DFT (LDA) run on cubic O₃SrTi, uniaxial [111] strain of -4.5%, laterally clamped finished: strain energy = 29.12 meV/atom, tension-positive uniaxial stress = -18.25 GPa
rigid-ion Morse (force field) run on ordered Mg₀.₅Zn₀.₅O in P4̄m2, +1.5% isotropic strain within the (001) plane finished: strain energy = 1.016 meV/atom, mean in-plane stress σ∥ (positive = tensile) = 0.867 GPa
TPSS run on Li₂N₂Sn in P3̄m1, +1% strain applied along the [0001] axis finished: strain energy = 0.490 meV/atom, tension-positive uniaxial stress = 1.570 GPa
PET-MAD-S 1.6+D3(BJ) (machine-learned potential) run on CdPSe3, sheet, +2% biaxial strain in its plane (remark: doubtful) finished: strain energy = 6.067 meV/atom, average in-plane stress σ2D (+ tensile, − compressive) = 1.271 N/m
SevenNet-l3i5 (machine-learned potential) run on GaN₃ScY in P3m1, -1.2% isotropic strain within the (0001) plane finished: strain energy = 4.174 meV/atom, mean in-plane stress σ∥ (positive = tensile) = -4.679 GPa
SevenNet-l3i5 (machine-learned potential) run on F₃Li₂Na in I4/mmm, +1% strain applied along the [001] axis finished: strain energy = 0.256 meV/atom, tension-positive uniaxial stress = 0.783 GPa
DFT-PBE run on zinc-blende BN, +2% equibiaxial strain in (001), other strain components zero finished: strain energy = 13.31 meV/atom, mean in-plane stress σ∥ (positive = tensile) = 17.46 GPa
rev-vdW-DF2 run on PI3 in R-3, -0.5% uniaxial strain along [1-100] finished: strain energy = 0.088 meV/atom, tension-positive uniaxial stress = -0.108 GPa
rigid-ion Morse (force field) run on GeO₈Si₂Sn in Cmm2, +1.6% equibiaxial strain in (100), other strain components zero finished: strain energy = 9.211 meV/atom, mean in-plane stress σ∥ (positive = tensile) = 9.423 GPa
PET-OMat-S (machine-learned potential) run on AlAs₃In₂ in I4̄m2, -1.2% isotropic strain within the (110) plane finished: strain energy = 2.097 meV/atom, mean in-plane stress σ∥ (positive = tensile) = -1.001 GPa
PET-MAD-S 1.6 (machine-learned potential) run on ordered Mg₀.₅Zn₀.₅Se in P4̄m2, -0.5% isotropic strain within the (100) plane finished: strain energy = 0.395 meV/atom, mean in-plane stress σ∥ (positive = tensile) = -0.512 GPa
DFT-PBEsol run on Pt2NiCu9 in P4/mmm, +2.4% shear strain between [001] and [100] finished: strain energy = 1.962 meV/atom
PET-OMAD-S (machine-learned potential) run on ordered W₀.₇₅Mo₀.₂₅O₃ in P4, -3% equibiaxial strain in (001), other strain components zero finished: strain energy = 14.55 meV/atom, mean in-plane stress σ∥ (positive = tensile) = -6.632 GPa
CHGNet 0.3.0 (machine-learned potential) run on CaO₆SrTi₂ in I4̄2m, +0.5% strain applied along the [110] axis finished: strain energy = 0.183 meV/atom, tension-positive uniaxial stress = 1.036 GPa
DFT (LDA) run on MgCdZn2O4 in Pmm2, -2% biaxial strain in the (100) plane finished: strain energy = 6.440 meV/atom, mean in-plane stress σ∥ (positive = tensile) = -3.933 GPa
DFT-PBE run on ordered Hf₀.₅Zr₀.₅O₂ in P4̄m2, +1.5% equibiaxial strain in (001), other strain components zero finished: strain energy = 8.959 meV/atom, mean in-plane stress σ∥ (positive = tensile) = 8.246 GPa
DFT-PBEsol run on GaAl2B2As5 in Imm2, -2% uniaxial strain along [100] finished: strain energy = 3.660 meV/atom, tension-positive uniaxial stress = -3.173 GPa
DFT-PBE run on tetragonal CaO₃Ti perovskite, +2% equibiaxial strain in (001), other strain components zero finished: strain energy = 9.831 meV/atom, mean in-plane stress σ∥ (positive = tensile) = 6.716 GPa
PBE+D4+U run on OZn, two-dimensional (2D) nanosheet, under an in-plane biaxial strain of +1.5% finished: strain energy = 8.732 meV/atom, average in-plane stress σ2D (+ tensile, − compressive) = 2.406 N/m
PET-MAD-S 1.6 (machine-learned potential) run on ScCu2 in I4/mmm, +1.6% biaxial strain in the (001) plane finished: strain energy = 3.320 meV/atom, mean in-plane stress σ∥ (positive = tensile) = 2.220 GPa
SevenNet-0 (machine-learned potential) run on Mo₃N₄Ta₃ in P4mm, +1% strain applied along the [110] axis finished: strain energy = 1.285 meV/atom, tension-positive uniaxial stress = 3.465 GPa
SevenNet-l3i5+D3(BJ) (machine-learned potential) run on Li₂NbO₆Ta in C2, -0.5% strain applied along the [010] axis finished: strain energy = 0.141 meV/atom, tension-positive uniaxial stress = -0.768 GPa
Tersoff (force field) run on SiO2 in C2, -1% biaxial strain in the (001) plane finished: strain energy = 1.090 meV/atom, mean in-plane stress σ∥ (positive = tensile) = -0.929 GPa
rigid-ion Morse (force field) run on Mg₂O₃Zn in Immm, -2% isotropic strain within the (010) plane finished: strain energy = 8.574 meV/atom, mean in-plane stress σ∥ (positive = tensile) = -7.736 GPa